First-principles data

r2SCAN run on cubic BaGe2 (P4332) finished: modulus of rigidity (G) = 28 GPa, tensile modulus = 71 GPa
r2SCAN run on SrRuO5 (Cc) finished: calculated energy gap = 0.77 eV